As16S17 (space group P2), (110) slab by r²SCAN+rVV10 => γ_surf 0.14 J/m2
SmMoO4F (space group P21/c), (100) slab by r2SCAN => γ_surf 0.56 J/m2
CaGe(PO4)2 (space group C2/c), (100) slab by r2SCAN => γ_surf 0.87 J/m2
beta-lithium phosphate, (010) slab by r²SCAN+rVV10 => γ_surf 0.69 J/m2
Ca3TeSe2 (space group Immm), (001) surface by r²SCAN+rVV10 => γ_surf 0.50 J/m2
KSbS2 (space group C2/c), (111) slab by r²SCAN+rVV10 => γ_surf 0.32 J/m2
Rb2IrN2 (space group P-3m1), (11-20) slab by r2SCAN => γ_surf 0.29 J/m2
HfTaRe (space group Imma), (100) slab by r2SCAN => γ_surf 3.11 J/m2
tetragonal SrHfO3 (space group I4/mcm), (100) surface by r2SCAN => γ_surf 1.38 J/m2
Tb5BiTe5 (space group C2/m), (010) slab by r²SCAN+rVV10 => γ_surf 0.55 J/m2
Ag2HgSiSe2S2 (space group C2), (110) slab by r²SCAN+rVV10 => γ_surf 0.44 J/m2
BiFeO (space group P2/c), (301) slab by r²SCAN+rVV10 (remark: perhaps lowered by a distortion) => γ_surf 0.55 J/m2